Simulation summary

| Crystal | Case | Method | Remark | Thermodynamic transition level ε(0/-2) relative to the valence band maximum of amorphous In2O3 [eV] | EC − Et (0/-2, a-In2O3) [eV] | Thermodynamic transition level ε(0/-2) relative to the valence band maximum of amorphous HfO2 [eV] | EC − Et (0/-2, a-HfO2) [eV] |
|---|---|---|---|---|---|---|---|
| interstitial O near the interface of amorphous HfO2 on amorphous In2O3 | 2.3 Å into the amorphous In2O3 from interface 2, bonded to 1 In + 1 O at charge +2, bonded to 3 In at charge -2 | hybrid DFT (HSE06) | one site in one model; the glass itself may hold the carrier; the defect moves or rebonds away from this site; not converged with the cell's size; its depth differs with its charge; this method missed its lab check | 1.99 | 0.04 | 2.03 | 3.52 |